DFT results

DFT (LDA) gives a neutral Te vacancy (VTe) (site 5 of 6) in Mo4SSeTe6 [Cm] (cell size N_atoms = 24) a calculated energy of the lowest unoccupied state relative to the highest occupied state of 0.167 eV.